Simulation summary

amorphous In-Ga-Zn-O (In:Ga:Zn = 5:1:6), O atom (bonded to 2 In and 1 Zn at 1.99 to 2.16 Å), defect-free, quenched sample 2 by r2SCAN with semicore states (remark: such values missed their lab check; a learned potential made the glass) → C_Q (e²qQ/h) of ¹⁷O 4.49 MHz
an isolated pair of neutral P atoms, lowest electronic state found, classical scattering by the repulsive part of the potential, P striking P at rest, by laboratory energy by scalar-relativistic r2SCAN (remark: not checked against measurements) → Sn(E = 200 eV) 302 eV Å², Sn(E = 600 eV) 481 eV Å², Sn(E = 2000 eV) 727 eV Å², Sn(E = 6000 eV) 894 eV Å²
wurtzite ZnO [P63mc], Sn on Zn's site by DD-RSH-CAM (remark: a less sure level; the host's gap may be too wide) → (2+/+) defect level above the top of the valence band 3.39 eV, (2+/+) defect level below the bottom of the conduction band 0.55 eV, (+/0) defect level above the top of the valence band 3.72 eV, donor ionization energy (+/0) 0.22 eV
Si2H6 adsorbed on bare θ-TaN(0001), ending in Ta, coverage 1.12 per nm², reacted: split into 2 × SiH3 (on Ta), 1 Si-Si bond opened by RPBE (remark: the same calculation in r2SCAN+rVV10 missed its lab check; the surface is metastable, as it has a lower form; other products may be lower) → reactive adsorption energy relative to the gas-phase molecule (negative = exothermic) -4.43 eV
wurtzite aluminum nitride [P63mc], substitutional C on the Al site, charge 0, spin 1/2, about Cs symmetry, nucleus: Al with 4 N at 1.85 to 1.99 Å, 3.06 Å from the atom with the most spin, mean of 2 alike by DD-PBE0 on HSE06 geometries → ²⁷Al CQ 7.05 MHz, ∫(ρ↑ − ρ↓) dV over the atom's Voronoi cell 0.012 electrons
CH3C(O)2CHC(CH2)O adsorbed on Ru(10-11) by rev-vdW-DF2 → minimum bond length from adsorbed-species carbon to surface ruthenium 2.16 Å, minimum bond length from adsorbed-species oxygen to surface ruthenium 2.02 Å, longest carbon-carbon bond length in the adsorbate 1.53 Å, d_max(C-O) within the adsorbate 1.45 Å
electron ionization of gaseous MoH(CO)4 with neutral loss of MoH(CO)3 to leave CO⁺ and 2 free electrons by B2GP-PLYP-D3(BJ)//ωB97X-D3(BJ) (remark: not checked against measurements) → thermochemical reaction threshold ΔE(0 K) 15.66 eV
gas-phase reaction Fe(iPr-amd)2 + NH3 → Fe(NH2)(iPr-amd) + HiPr-amd, iPr-amd: N,N'-diisopropylacetamidinato by transition-state theory on PBE0-D3(BJ) (remark: not checked against measurements; the saddle lies below the separated products; the reactants first form a complex; the barrier from the reactants' complex may be much higher) → lg(k′/s⁻¹) at 200 °C and 100 Pa coreactant partial pressure, pseudo-first-order 1.1, lg(k′/s⁻¹) at 300 °C and 100 Pa coreactant partial pressure, pseudo-first-order 2.8, lg(k′/s⁻¹) at 400 °C and 100 Pa coreactant partial pressure, pseudo-first-order 3.4